Computed values

LAK on r²SCAN geometries run on underdense amorphous InGaZnO₄ of density 5.53 g/cm³, O atom (bonded to 1 In, 1 Ga and 1 Zn; 3.19 Å from the defect) at an O vacancy holding one H (charge +1; as H on metal; the missing O was bonded to 1 Ga and 3 Zn; nearest metals Ga at 1.9 Å, Zn at 2.1 Å, Zn at 2.7 Å, Zn at 3.3 Å and Zn at 3.4 Å) (remark: such values missed their lab check; a learned potential made the glass) finished: ¹⁷O C_Q = 4.73 MHz